DFT results

r2SCAN run on PtPd3P (space group C2/m), point defect Zn_Pt, 1 in 6 finished: substitution energy = -0.19 eV
LDA run on Ga5NAs4 (space group Imm2), point defect V_As^{0} (site 2 of 2), 30-atom cell finished: average DOS within approximately ±0.4 eV of the Fermi level = 0.116 states/eV per atom
r2SCAN run on MnPd4Al5 (space group P4/mmm), (110) surface, 4.3 Å film finished: mean NN distance = 2.585 Å, film thickness (nucleus to nucleus) = 2.254 Å, minimum nearest-neighbour distance = 2.550 Å
PBEsol run on Y2AgGe2 (space group P4/mbm), point defect Al_Ge, 1 in 12 finished: average DOS within approximately ±0.4 eV of the Fermi level = 0.492 states/eV per atom
r2SCAN run on Nb5Au2 (space group I4/mmm), neutral Nb-on-Au antisite, 35-atom cell finished: average outward displacement of the defect's nearest neighbors = -0.004 Å, largest displacement of a host atom = 0.069 Å
PBEsol run on Rb2KCu3AsP (space group R3m) finished: CBM effective mass = 0.45 mₑ
PBEsol run on LaRh2P2 (space group P4/nmm), (100) surface, 8.3 Å film finished: E_surf = 1.29 J m-2
HSE06 run on Y4CoPd (space group C2/c), (001) surface plane, 10.2 Å film finished: computed bandgap energy = 0.00 eV